DFT results

| formula | symmetry | case | method | remark | result |
|---|---|---|---|---|---|
| dried amorphous SiO2 substrate with exposed, strained silicon sites and 1.4 × 10¹⁴ free OH groups per cm² | - | surface O atom (bonded to Si, and to Si of the adsorbate; 2.5 Å below the adsorbate-free surface's top heavy atom) beside reacted trisilylamine (split into H6NSi2 (on Si) and SiH3 (on O)), surface concentration Γ = 0.69 nm⁻² | PBEsol ΔSCF on r2SCAN+rVV10 geometries | its lab check passed, but had no case like this; one small patch, and a learned potential made the glass; the surface is metastable, as it has a lower form; other products may be lower | BE(O 1s) relative to E_vac of the surface prior to adsorption (single-line experimental calibration) 537.78 eV; O 1s binding energy shift relative to the substrate peak -0.40 eV |
| amorphous In-Ga-Zn-O (In:Ga:Zn = 3:1:1) | - | O atom (bonded to 2 In and 1 Ga; 3.03 Å from the defect) at interstitial H (charge -1; as a hydroxyl; nearest metals In at 2.6 Å, In at 2.6 Å, In at 3.2 Å, Ga at 3.3 Å and Zn at 3.7 Å) | LAK on r2SCAN geometries | such values missed their lab check; a learned potential made the glass; metals trap two of the electrons, and in HSE06 such forms are almost never as stable as charge +1 | ¹⁷O quadrupolar coupling constant C_Q 4.91 MHz |
| CH4(a) → CH3(a) + H(a) on the Ni(111) facet | - | - | harmonic transition-state theory on optB88-vdW//rev-vdW-DF2 | the same calculation in rev-vdW-DF2 missed its lab check on barriers | log10 of the forward rate constant in s⁻¹ at 200 °C 3.1; log10 of the forward rate constant in s⁻¹ at 300 °C 4.5; log10 of the forward rate constant in s⁻¹ at 400 °C 5.4; base-10 logarithm of the per-site reverse rate constant in s⁻¹ at 300 °C and unit coverages 6.7; log10 of the reaction probability per incident gas molecule at 300 °C -6.7 |
| polar orthorhombic (Pca21) Hf0.5Zr0.5O2 with Al on 6.25% of the cation sites, Ce on 3.12% of the cation sites and compensating vacancies on 1.56% of the O sites | - | stress-free, one quasi-random Zr15Hf14Al2CeO63 cell | HSE06 hybrid DFT | not checked against measurements | average ion-clamped dielectric constant ε_∞ 4.51 |
| clean (001) surface of C54-TiSi2 | - | reaction MoO2Cl2 → MoO2Cl* + Cl* at a full inhibitor layer of (dimethylamino)trimethylsilane (bound by SiMe3(NMe2) → SiC3H9* + C2H6N*; 1.3 per nm²), less one molecule per cell,, slab cell with a surface area of 1.57 nm² | optB88-vdW//r2SCAN+rVV10 | not checked against measurements; its electronic state is in doubt; the slab has a lower form | reaction energy with the products still adsorbed, referenced to the separated reactants -4.88 eV |
| Ce:HfO2 in the monoclinic P21/c structure at 6.25% cation substitution, the dopants filling consecutive adjacent cation planes normal to the polar phase's c axis | - | variable-cell relaxation to zero stress, Hf30Ce2O64 supercell | r2SCAN+rVV10 | not checked against measurements | energy relative to the polar o-phase (Pca2_1) -26.7 meV per formula unit |
| amorphous In-Ga-Zn-O (In:Ga:Zn = 10:1:1) | - | Zn atom (bonded to 4 O; 3.80 Å from the defect) at interstitial H (charge -1; as a hydroxyl; nearest metals In at 2.5 Å, In at 2.6 Å, In at 2.8 Å, In at 2.8 Å and Zn at 3.4 Å) | LAK on r2SCAN geometries | such values missed their lab check; a learned potential made the glass; it may ionize in a larger cell; metals trap two of the electrons, and in HSE06 such forms are almost never as stable as charge +1 | ⁶⁷Zn quadrupole coupling C_Q (eQV_zz/h) -24.4 MHz |
| wurtzite GaN | - | vacancy–Sc defect pair (V_Ga–Sc_Ga), total spin moment of 3 μB in the 0 charge state and 2 μB in the -1 charge state | r2SCAN meta-GGA | the spin is unsure; such energies were too low in their lab check | vertical luminescence energy for conduction-band electron capture, initial defect charge 0 1.11 eV; E_opt (vertical), electron photoionization to the conduction band from charge -1 1.91 eV; vertical photoluminescence energy for hole capture at charge -1 0.46 eV; vertical photoionisation energy for hole release from charge state 0 1.25 eV |
| the reaction PO* → O* + P* on Al/Sc-terminated Al3Sc(111) | - | - | RPBE//rev-vdW-DF2 | the saddle has no imaginary mode on a rigid slab | reaction barrier measured from the adsorbed reactant 0.33 eV |
| gaseous N(OH) | - | name: hydroxonitrogen | PBE0-D3(BJ)//ωB97X-D3(BJ) | not checked against measurements; more diffuse functions might bind the anion more; the ion is at best metastable | adiabatic electron affinity -0.32 eV; VDE (anion) -0.07 eV |
| hydrogen-doped SnO2 (space group P42/mnm) with 2.08% of the oxygen substituted (1.1×10²¹ dopant atoms/cm³) | - | periodically repeated neutral dopants, lattice constants fixed at the undoped r2SCAN values, no SOC | LAK on r2SCAN geometries | not checked against measurements | impurity potential seen by electrons 1.50 eV from E_C at a crystal momentum transfer of 0.65 Å⁻¹ (rms matrix element × V_cell) 210 eV Å³ |
| SrTiO3 (perovskite, 8 f.u. cell, 2 Sn in place of Ti) | - | one quasi-random cell, stress-free, space group Cmc21 | DD-PBE0 on r2SCAN+rVV10 geometries | not checked against measurements; its symmetry isn't settled | calculated band gap E_g 3.79 eV |
| In2O3 (amorphous) | - | O atom (bonded to 3 In; 1.69 Å from the defect) at interstitial H (charge -1; as a hydroxyl; nearest metals In at 2.2 Å, In at 2.4 Å, In at 2.5 Å, In at 3.0 Å and In at 3.4 Å) | r2SCAN meta-GGA | not checked against measurements; a learned potential made the glass; it may ionize in a larger cell; metals trap two of the electrons, and in HSE06 such forms are almost never as stable as charge +1; without the cell's charged background, about 0.2 eV higher per unit of positive charge; with the core hole its sign may differ | initial-state oxygen 1s core-electron binding energy minus its mean value in the film without defects -0.13 eV; initial-state chemical shift of the O 1s XPS binding energy from the same atom's defect-free value 0.04 eV |
| monoclinic InGaZnO4 | P2/m | F interstitial defect, Ga and Zn ordered in rows, charge 0, spin 1/2, about Cs symmetry, nucleus: Ga with 4 O at 1.81 to 1.86 Å, 1.81 Å from the atom with the most spin | HSE06 hybrid DFT | the isotropic part lacks core polarization | ⁶⁹Ga principal hyperfine coupling constant (smallest in magnitude) -75.9 MHz; ⁶⁹Ga principal hyperfine coupling constant (second largest in magnitude) -79.9 MHz; gallium-69 hyperfine parameter along the principal axis of strongest coupling -80.8 MHz |
| *CH2C + *O → *CHC + *OH on Mo(321) | - | - | r2SCAN+rVV10//rev-vdW-DF2 | the same calculation in rev-vdW-DF2 missed its lab check | activation energy relative to the separately adsorbed reactants 1.36 eV |
| HBr adsorbed on bare MgO(100) | - | coverage 0.71 per nm², reacted: split into Br (on Mg) and H (on O), 1 Br-H bond opened | r2SCAN+rVV10 | not checked against measurements; other products may be lower | adsorption energy of the reacted state relative to the gas-phase molecule (negative if exothermic) -1.51 eV |
| Si0.5Ge0.5(100)(2×1) at 1 ML H coverage (one H on each dimer atom) | - | GeH4 adsorbed, slab cell with a surface area of 1.22 nm² | transition-state theory on HSE06-D3(BJ)//r2SCAN+rVV10 | not checked against measurements; one random arrangement of the alloy | log10 of the molecular desorption rate constant in s⁻¹ at 150 °C 11.5; log10 of the molecular desorption rate constant in s⁻¹ at 250 °C 12.0; log10 of the molecular desorption rate constant in s⁻¹ at 350 °C 12.3; log10 of the molecular desorption rate constant in s⁻¹ at 450 °C 12.5 |
| B4 ZnO | - | vacancy–Mg defect pair (V_Zn–Mg_Zn), charge +1, spin 3/2, about Cs symmetry, nucleus: O with 3 Zn at 2.00 to 2.01 Å, with the most spin, mean of 2 alike | HSE06 hybrid DFT | - | l = 1 component of the spin population in the atom's PAW sphere 0.671 electrons |
| gaseous Ir(MeCp) | - | name: (methylcyclopentadienyl)iridium | ωB97M-V//ωB97X-D3(BJ) | - | Ir(5d) character of the hole left by vertical ionisation 34 %; C(2p) character of the hole left by vertical ionisation 31 %; Ir(6s) character of the hole left by vertical ionisation 27 %; contribution from outside the free atoms' occupied shells to the orbital emptied by vertical ionisation 5 %; r.m.s. radius of the orbital that loses an electron on vertical ionisation 1.9 Å |
| wurtzite Al0.67Sc0.33N with hafnium substituted on 18.8% of cation sites and a compensating cation-vacancy concentration of 6.25% of cation sites | - | single-domain, fully relaxed Al20Sc16Hf9N48 supercell, one special quasi-random structure | HSE06 hybrid DFT | not checked against measurements | elastic constant C11 261 GPa; elastic constant C12 163 GPa; elastic constant C13 136 GPa; elastic constant C33 123 GPa; elastic constant C44 122 GPa |
| gaseous HfBr(NMe2) | - | name: bromo(dimethylamido)hafnium | ωB97M-V without VV10//ωB97X-D3(BJ) | the spin-orbit correction may lower a closed shell slightly too much | magnitude of the dipole moment 3.66 D |
| hexagonal ordered Mg0.625Hg0.375 | P6_3/mcm | r²SCAN geometry | r2SCAN meta-GGA | - | average Fermi velocity 9.89 ×10⁵ m/s |
| gas-phase dissociation GeMe2(NH2)2 → GeMe2(NH2) + NH2 | - | - | ωB97M-V//ωB97X-D3(BJ) | not checked against measurements | D_0 3.72 eV |
| acac ligand loss from Zn(acac)* to give Zn* + acac* on Cu(111) | - | acac: acetylacetonate | harmonic transition-state theory on r2SCAN+rVV10//rev-vdW-DF2 | the same calculation in rev-vdW-DF2 missed its lab check on barriers | log10 of the forward rate constant in s⁻¹ at 200 °C 3.3; log10 of the forward rate constant in s⁻¹ at 300 °C 5.0; log10 of the forward rate constant in s⁻¹ at 400 °C 6.2; base-10 logarithm of the per-site reverse rate constant in s⁻¹ at 300 °C and unit coverages 11.4 |
| bare CoSi2(111), ending in a Si-Co-Si trilayer | - | surface Si atom (bonded to 3 Co and 3 Si, and to C of the adsorbate; 0.1 Å below the adsorbate-free surface's top heavy atom; one of 2 alike) beside intact adsorbed hexafluorobutadiene, coverage 0.91 per nm² | PBEsol ΔSCF on r2SCAN+rVV10 geometries | its lab check passed, but had no case like this; at best metastable, as a reacted form is lower | silicon 2p3/2 electron binding energy below the Fermi level after calibration against a single experimental peak 99.20 eV; Si 2p3/2 binding energy shift relative to the substrate peak -0.37 eV |
| 2H-WSe2 | - | Te on the Se site, using elemental reference phases for the atomic chemical potentials | r2SCAN+rVV10 with HSE06 band edges | not checked against measurements | E_form (E_F at midgap) 0.92 eV; most stable charge state with the Fermi level at midgap 0.00 e |
| 3C-SiC | F-43m | O on the C site, +2 charge state, 1 × 10²⁰ defects per cm³, excluding phonon scattering by free carriers | HSE06 (partly with r2SCAN force constants) + T-matrix and Boltzmann transport | the same calculation in r2SCAN missed its lab check on dopants that give free carriers; the defect's scattering is probably a little low; may not be converged in the phonon mesh | lattice thermal conductivity κ_L at 300 K for a boundary mean free path of 20 nm 33.0 W m-1 K-1; lattice thermal conductivity κ_L at 300 K for a boundary mean free path of 100 nm 79.6 W m-1 K-1; lattice thermal conductivity κ_L at 300 K for a boundary mean free path of 1000 nm 150 W m-1 K-1 |
| the gas-phase dissociation WOCl4(C2H4) → WCl4(C2H4) + O | - | - | ωB97M-V//ωB97X-D3(BJ) | not checked against measurements; a ground state's spin is unsure | D_0 5.69 eV |
| 3C polytype of SiC (F-43m) with bismuth substituting for 3.12% of the carbon at a dopant density of 1.5×10²¹ cm⁻³ | - | periodically repeated neutral dopants, lattice constants fixed at the undoped r2SCAN values, no SOC | TASK on r2SCAN geometries | not checked against measurements; the valence band edge is ill-defined | doping-induced shift of the lowest sublevel of the split valence band edge -0.431 eV; spectral weight of the lowest VBM-derived level 56 %; energy shift upon doping of the second-lowest component of the split valence band maximum 0.651 eV; VBM spectral weight (second split component from the bottom) 40 % |
| product complex for the gas-phase ligand-exchange reaction InF3 + SiH2Cl2 → InClF2 + SiH2ClF | - | calculated as a singlet | ωB97M-V//ωB97X-D3(BJ) | not checked against measurements | 298 K enthalpy referenced to the isolated reactants -171.1 kJ mol⁻¹ |
| the gas-phase dissociative electron attachment e⁻ + BaI → Ba + I⁻ | - | - | B2GP-PLYP-D3(BJ)//ωB97X-D3(BJ) | not checked against measurements; the neutral has a lower form | 0 K thermochemical threshold energy 0.58 eV |
| Ga,F-codoped polar orthorhombic ZrO2 (Pca2₁) with Ga on 6.25% of cation sites and F on 3.12% of anion sites | - | stress-free, one Zr30Ga2O62F2 SQS, monodomain, 1 = long axis, 3 = polarization direction with fluorite as the nonpolar reference | r2SCAN+rVV10 | - | piezoelectric tensor component e33 at fixed internal coordinates 0.61 C m⁻²; internal-strain contribution to the piezoelectric constant e33 -2.30 C m⁻²; clamped-ion elastic stiffness constant c33 428 GPa |